First-principles data

crystal & case & theory & remark & electron affinity (EA) [eV] \\
\hline
Sb$_2$Te$_3$ & isolated sheet, uniaxial strain ε$_{yy}$ = +4%, y in-plane and ⊥ shortest lattice vector & DFT-LDA & - & 4.30 \\
Cl$_4$GaLi & isolated sheet & HSE06 hybrid DFT & - & 4.05 \\
GeSb$_2$SeTe$_3$ & isolated sheet, in-plane ε$_{xx}$ = ε$_{yy}$ = -1.2% & PW91 & doubtful & 4.40 \\
AlSe & isolated sheet, uniaxial strain of +1.5% parallel to the shortest primitive vector & PBEsol+D3(BJ) & - & 3.57 \\